First-principles data

[r²SCAN+D3(BJ)-ATM] monoclinic Cs4H4Se3S [Cm] (remark: doubtful: it includes the strain energy of another functional's geometry): alloy formation enthalpy from the P21/m parent compounds CsHS and CsHSe = 1.623 meV atom⁻¹